ωB97M-V/SMD//B3LYP-D4 predicts that the fourth transition state in the aqueous cleavage of the Ge-O bond of Ge(GeH3)(OH)2-OGeH3 (a cluster model of germanium's native oxide) by HF (3 further explicit waters, etchant at 1 mol/L, associative path; at this point: Ge-O breaks) has a Wiberg bond index of the Ge–O bond to the leaving group of 0.12, a charge of the central Ge in Knizia's intrinsic atomic orbital scheme of 1.38 e and a partial charge on the leaving oxygen from intrinsic atomic orbital analysis of -0.82 e.